Simulation summary

Task: estimate the TASK result for Ba2 Mg2 Se1 Te3 [Pm].
Answer: orientationally averaged effective hole mass (harmonic average) 0.430 m_0

Q: What does r2SCAN give for Cl6 In1 Sr2 Tl1 [R3] (remark: doubtful)?
A: The orientationally averaged effective hole mass (harmonic average) is 4.926 m_0.